{"compound": "Ca3LaAl8", "space_group": "R3m, rhombohedral", "method": "HSE12s", "electronic density of states near the Fermi level (within about 0.4 eV) [states/eV per atom]": 0.434}
{"compound": "Pd6Ge2As", "space_group": "P31m, trigonal", "system": "Si substitutional on Ge, 1/12 substitution", "method": "PBEsol", "electronic density of states near the Fermi level (within about 0.4 eV) [states/eV per atom]": 0.242}